r²SCAN predicts that La6RhIn2 (P-62m) has an energy of formation of -0.52 eV per atom. r²SCAN gives BeBa2N2 (I4/mmm, tetragonal) an energy of formation of -0.86 eV per atom. r²SCAN gives MnTi3S6 (R-3) an energy of formation of -1.51 eV per atom. r²SCAN gives Al2Ba3N4 (C2/c, monoclinic) an energy of formation of -1.03 eV per atom.